Calculated properties

[r²SCAN] Ca2RhIr3Ga4 (P-4m2): Fermi-level DOS projected onto Ca 3d orbitals (per eV per Ca atom) = 0.14, Fermi-level DOS projected onto Rh 4d orbitals (per eV per Rh atom) = 0.32, Fermi-level DOS projected onto Ir 5d orbitals (per eV per Ir atom) = 0.36, Fermi-level DOS projected onto Ga 4s orbitals (per eV per Ga atom) = 0.051, Fermi-level DOS projected onto Ga 4p orbitals (per eV per Ga atom) = 0.27